{"compound": "Ru", "space_group": "No. 194", "system": "Mo_Ru-C_i pair, supercell with 96 lattice sites", "method": "PBEsol on rescaled r2SCAN geometries", "remark": "not checked against measurements", "E_b of the most stable configuration found (E_b > 0 for attraction) [eV]": 0.203}